| formula | space group | case | theory | remark | result |
|---|---|---|---|---|---|
| baddeleyite-type HfO₂ | - | (Cuᵢ + In_Hf) complex | r2SCAN meta-GGA | - | pairing energy (> 0 is attractive) for In_Hf⁻ + Cuᵢ³⁺ -> (In_Hf–Cuᵢ)²⁺ 1.04 eV; pairing energy (> 0 is attractive) for In_Hf⁻ + Cuᵢ²⁺ -> (In_Hf–Cuᵢ)⁺ 0.78 eV; pairing energy (> 0 is attractive) for In_Hf⁻ + Cuᵢ⁺ -> (In_Hf–Cuᵢ)⁰ 0.40 eV |
| hexagonal La2O3 | P-3m1 | Sr on La's site next to interstitial H | HSE06 hybrid DFT | the host may rearrange around Sr_La–H_i(+1); the host may rearrange around Sr_La(+1) | pairing energy (> 0 is attractive) for Fermi level at the host's own trapped hole's level 0.25 eV |
| alpha-Al₂O₃ | R3̄c, #167 | (Hf_Al + C_Al) complex | PBE0 | C_Al–Hf_Al(-2) has rearranged away from the named sites; the host may rearrange around C_Al(-3) | pairing energy (> 0 is attractive) for C_Al³⁻ + Hf_Al⁺ -> (C_Al–Hf_Al)²⁻ 2.42 eV |
| bixbyite In2O3 | Ia-3 | C on O's site next to Sn on In's site | r2SCAN meta-GGA | C_O–Sn_In(+5) may not be converged; the host may rearrange around C_O(+4) | pairing energy (> 0 is attractive) for C_O⁴⁺ + Sn_In⁺ -> (C_O–Sn_In)⁵⁺ -0.92 eV |
| hexagonal BN | - | (N_B + N_B) complex | PBE0 | the host may rearrange around N_B–N_B(-1); the host may rearrange around N_B(-1) | pairing energy (> 0 is attractive) for N_B⁻ + N_B⁰ -> (N_B–N_B)⁻ 0.61 eV |
| alpha-quartz SiO₂ | P3₂21, #154 | (F_O + F_O) complex | r2SCAN meta-GGA | - | pairing energy (> 0 is attractive) for F_O⁺ + F_O⁺ -> (F_O–F_O)²⁺ -0.59 eV; pairing energy (> 0 is attractive) for F_O⁻ + F_O⁺ -> (F_O–F_O)⁰ 3.00 eV; pairing energy (> 0 is attractive) for F_O⁻ + F_O⁻ -> (F_O–F_O)²⁻ -0.82 eV |
| cubic Y2O3 | Ia-3 | F on O's site next to N on O's site | HSE06 hybrid DFT | F_O–N_O(+5) may not be converged | pairing energy (> 0 is attractive) for Fermi level at the host's own trapped hole's level -1.12 eV |
| wurtzite AlN | - | (C_N + C_N) complex | PBE0 | C_N–C_N(+4) may not be converged | pairing energy (> 0 is attractive) for C_N⁺ + C_N³⁺ -> (C_N–C_N)⁴⁺ 3.65 eV |
| diamond cubic Si | - | (Hᵢ + Ag_Si) complex | HSE06 hybrid DFT | - | pairing energy (> 0 is attractive) for Fermi energy at the valence band edge 0.75 eV; pairing energy (> 0 is attractive) for Fermi energy at mid-gap 1.28 eV; pairing energy (> 0 is attractive) for Fermi energy at the conduction band edge 1.18 eV; pairing energy (> 0 is attractive) for neutral pair from neutral constituents 1.66 eV |
| wurtzite GaN | - | (Mn_Ga + Cd_Ga) complex | r2SCAN meta-GGA | - | pairing energy (> 0 is attractive) for Cd_Ga⁰ + Mn_Ga⁺ -> (Cd_Ga–Mn_Ga)⁺ 1.30 eV; pairing energy (> 0 is attractive) for Cd_Ga⁻ + Mn_Ga⁺ -> (Cd_Ga–Mn_Ga)⁰ 0.74 eV; pairing energy (> 0 is attractive) for Cd_Ga⁻ + Mn_Ga⁰ -> (Cd_Ga–Mn_Ga)⁻ 0.33 eV; pairing energy (> 0 is attractive) for Cd_Ga⁻ + Mn_Ga⁻ -> (Cd_Ga–Mn_Ga)²⁻ -0.47 eV |
| rutile TiO₂ | - | (Mg_Ti + Mg_Ti) complex | r2SCAN meta-GGA | sensitive to the host's soft mode; Mg_Ti–Mg_Ti(-4) may not be converged | pairing energy (> 0 is attractive) for Mg_Ti²⁻ + Mg_Ti²⁻ -> (Mg_Ti–Mg_Ti)⁴⁻ -0.11 eV |
| monoclinic ZrO₂ | P2₁/c, #14 | (Hᵢ + Fᵢ) complex | r2SCAN meta-GGA | F_i–H_i can rearrange into a lower defect; the host may rearrange around F_i(0); F_i can rearrange into a lower defect | pairing energy (> 0 is attractive) for Fᵢ⁰ + Hᵢ⁺ -> (Fᵢ–Hᵢ)⁺ 0.31 eV |
| zircon-type ZrSiO₄ | - | (P_Si + La_Zr) complex | PBE0 | - | pairing energy (> 0 is attractive) for La_Zr⁰ + P_Si⁺ -> (La_Zr–P_Si)⁺ 0.27 eV; pairing energy (> 0 is attractive) for La_Zr⁻ + P_Si⁺ -> (La_Zr–P_Si)⁰ 0.49 eV; pairing energy (> 0 is attractive) for La_Zr⁻ + P_Si⁻ -> (La_Zr–P_Si)²⁻ 0.10 eV |
| HfZrO4 | Pc | Mg on Hf's site next to Y on Zr's site, an ordered alloy | r2SCAN meta-GGA | the host may rearrange around Mg_Hf(0) | pairing energy (> 0 is attractive) for Mg_Hf⁰ + Y_Zr⁻ -> (Mg_Hf–Y_Zr)⁻ 0.41 eV |
| 4H-SiC | P63mc | Al on Si's site next to interstitial F | HSE06 hybrid DFT | - | pairing energy (> 0 is attractive) for Al_Si⁻ + Fᵢ⁺ -> (Al_Si–Fᵢ)⁰ 1.25 eV; pairing energy (> 0 is attractive) for Al_Si⁻ + Fᵢ⁻ -> (Al_Si–Fᵢ)²⁻ -0.15 eV |
| zinc-blende GaAs | - | (V_As + Sn_Ga) complex | HSE06 hybrid DFT | Sn_Ga–v_As(-1) can rearrange into a lower defect; Sn_Ga–v_As can rearrange into a lower defect; v_As can rearrange into a lower defect | pairing energy (> 0 is attractive) for Sn_Ga⁺ + V_As⁻ + e⁻ -> (Sn_Ga–V_As)⁻ 1.43 eV |